1. RuTa4Te4 (space group Ibam): r2SCAN meta-GGA density 8.58 g/cm³, energy above competing phases 22 meV/atom, cohesive energy 5.64 eV/atom, states at Fermi level 0.48 per eV per atom
2. ordered Mg0.75Cd0.25O (space group Pmmm): r2SCAN meta-GGA density 4.98 g/cm³, energy above competing phases 83 meV/atom, cohesive energy 4.66 eV/atom
3. RbSr2I5 (space group I4/mcm): DFT (PBEsol) density 4.74 g/cm³, energy above competing phases 13 meV/atom [measured: RbSr2I5 (P21/c): density 4.55 g/cm³ (single crystal, 2.5% Eu-doped)]
4. Mn5Ge3B (space group P63/mcm): r2SCAN meta-GGA density 7.48 g/cm³, energy above competing phases 60 meV/atom, cohesive energy 3.95 eV/atom, states at Fermi level 0.34 per eV per atom
5. Ca6Cu16Al7 (space group Fm-3m): r2SCAN meta-GGA density 5.09 g/cm³, energy above competing phases 20 meV/atom, cohesive energy 3.69 eV/atom, states at Fermi level 0.41 per eV per atom
6. HfMnAs (space group Pnma): r2SCAN meta-GGA density 10.71 g/cm³, energy above competing phases 5 meV/atom, cohesive energy 4.92 eV/atom, states at Fermi level 0.56 per eV per atom
7. TlSc8Se3S9 (space group Pm): r2SCAN meta-GGA density 3.75 g/cm³, energy above competing phases 18 meV/atom, cohesive energy 5.29 eV/atom, states at Fermi level 0.19 per eV per atom
8. LaAu2Ge2 (space group I4/mmm): r2SCAN meta-GGA density 10.75 g/cm³, energy above competing phases -19 meV/atom, cohesive energy 4.34 eV/atom, states at Fermi level 0.27 per eV per atom
9. La5Al3Ti3O18 (space group P3): HSE06 hybrid DFT density 5.95 g/cm³, energy above competing phases 39 meV/atom
10. Na23Nb8O32 (space group Cm): r2SCAN meta-GGA density 3.81 g/cm³, energy above competing phases 24 meV/atom, cohesive energy 5.06 eV/atom
11. Sr2Bi2O7 (space group Imma): r2SCAN meta-GGA density 7.03 g/cm³, energy above competing phases -58 meV/atom, cohesive energy 4.42 eV/atom
12. Mn(OH)F (space group P-3m1): r2SCAN+U+rVV10 density 3.66 g/cm³, energy above competing phases 75 meV/atom
13. Ti3Hg2B4 (space group P-3m1): r2SCAN+rVV10 density 8.98 g/cm³, energy above competing phases 13 meV/atom, cohesive energy 5.38 eV/atom, states at Fermi level 0.21 per eV per atom
14. ZrZnPb (space group P63/mmc): r2SCAN meta-GGA density 9.67 g/cm³, energy above competing phases 274 meV/atom, cohesive energy 3.36 eV/atom, states at Fermi level 0.96 per eV per atom
15. ordered BiSe0.5S1.5 (space group Cmc21): vdW-DF-cx density 6.60 g/cm³
16. ordered In0.5Al0.5Cl2 (space group I41/a): r2SCAN meta-GGA density 2.67 g/cm³, energy above competing phases 13 meV/atom, cohesive energy 3.42 eV/atom